At the PBE0-D3(BJ) on r²SCAN+rVV10 geometries level, the reaction Si-O + HF → Si-F + H-O of one molecule with one Si-O bond in borophosphosilicate glass (BPSG) with 3 B and 2 P atoms per 14 Si atoms (Si28B6P4O75 cell) (lowest value found among bonds of this type) (remark: the same calculation in r2SCAN+rVV10 missed its lab check on reaction energies; the glass is a bond-switching model) shows a reaction energy (from the free gas and the empty glass, negative if favourable) of -0.60 eV.

According to PBE0-D3(BJ), gaseous WCl5(PMe3) has a shortest W-Cl distance (centre to ligand) of 2.275 Å, a longest W-Cl distance (centre to ligand) of 2.326 Å, a W-P distance (centre to ligand) of 2.580 Å, an intrinsic atomic orbital charge on the central W of 1.17 e and a Bader charge on the central W of 2.27 e.

At the r²SCAN+rVV10 level, a top Hf atom (originally bonded to already come out onto the surface, 6.3 Å from its site, and has 6 F) carrying 4 HCOO (the surface has 4 F fewer) on surface-fluorinated monoclinic HfO2(-111) (F coverage: 18.3 atoms/nm²) (rebuilt surface, 1.31 nm² simulation cell) (remark: the surface has many rebuilt forms, and lower ones may exist; the surface is metastable, as it has a lower form) shows a Bader charge of the Hf atom of 2.85 e, a total Bader charge of the ligands of -2.72 e, an outward displacement of the Hf atom of 0.37 Å, a length of the Hf atom's shortest bond to the surface of 2.13 Å and a number of the Hf atom's remaining bonds to the surface of 1.

According to LAK on r²SCAN geometries, InP (space group F-43m) doped with 3.1×10²⁰ cm⁻³ Mg occupying 1.56% of the In sublattice (neutral dopants in a periodic supercell, lattice constants fixed at the undoped r2SCAN+rVV10 values, without SOC) (remark: not checked against measurements) has a number of free holes per dopant of 1.

At the r²SCAN level, the (111) ISF in fcc Cu0.833Zn0.167 solid solution with random site occupancy (segregation-free) (remark: this method missed its lab check) shows a fault energy of 6.7 mJ/m².

According to transition-state theory on r²SCAN+rVV10, the reaction Ru(EtCp)2 → C14H17Ru* + H* (by C-H scission; Ru(EtCp)2 = bis(ethylcyclopentadienyl)ruthenium) on bare W(110) surface (1.13 nm² supercell, gas pressure 10 Pa) (remark: this method missed its lab check on sticking probabilities; crowded by its periodic images; the adsorbed molecule has a nearly broken bond) has a Arrhenius activation energy of the reaction from the adsorbed state (250 °C) of 0.25 eV, a log10 of the prefactor of the reaction from the adsorbed state in s⁻¹ (250 °C) of 13.3 and a log10 of the rate constant of the reaction from the adsorbed state in s⁻¹ (250 °C) of 10.9.

At the rev-vdW-DF2 level, the reaction Al(C2H5)Cl2* → Al(C2H5)Cl* + Cl* on Al-terminated γ-TiAl(110) (remark: this method puts whole depositions too far uphill) shows a reaction energy (each species adsorbed separately) of 0.18 eV.

At the r²SCAN+SOC level, LuNiC2 (space group Amm2, No. 38) (relaxed using the r2SCAN functional, a the shortest axis and c the longest) (remark: the lattice has imaginary phonons at 295 K in one or more functionals) shows a mean Fermi velocity of 4.94 ×10⁵ m/s.

At the optB88-vdW//rev-vdW-DF2 level, NO* dissociation to N* and O* on the Al/Rh-terminated RhAl(110) surface (remark: the same calculation in rev-vdW-DF2 missed its lab check) shows an activation barrier from the adsorbed reactant of 0.29 eV.

According to r²SCAN+rVV10, the reaction [C2H3O2]* + Ru(chd)(CO)3 → [C2H3O2]Ru(chd)(CO)2* + CO (Ru(chd)(CO)3 = tricarbonyl(1,3-cyclohexadiene)ruthenium) at a full inhibitor layer of acetic acid (bound by AcOH → C2H3O2* + ½ H2; 7.6 per nm²) on bare Ru(0001) surface (slab cell with a surface area of 1.57 nm²) (remark: an unconfirmed saddle) has a Bader charge of the reacting O atom at the transition state of -1.25 e, a Bader charge of the reacting Ru atom at the transition state of 0.84 e and a Bader charge of the reacting C atom at the transition state of 1.14 e.

According to optB88-vdW//rev-vdW-DF2, the reaction TiCpCl2* → TiCpCl* + Cl* on N/Ti-terminated TiN(100) (remark: the same calculation in rev-vdW-DF2 missed its lab check) has an activation barrier from the adsorbed reactant of 0.79 eV.

At the RPBE//rev-vdW-DF2 level, H2* + F* → HF* + H* on Mo3Si (110), Si-terminated surface (remark: not checked against measurements) shows a reaction energy (each species adsorbed separately) of 1.23 eV.